We ran DFT (PBEsol) on a (001) film of ZrIr2Si (about 10 Å thick (on the ordered crystal's own axes), with Ru for the outermost Ir) and found that its workfunction is 3.75 eV.